Formula & Space group & Case & Method & Thickness for OD 3 at 193 nm [nm] & 193 nm refractive index (RI) of the film & Imaginary part of the film's refractive index at 193 nm \\
\hline
tetragonal cupric chromite & I41/amd & gap: HSE06 & r2SCAN+U with the gap of HSE06, with independent particles & 194 & 2.47 & 0.53 \\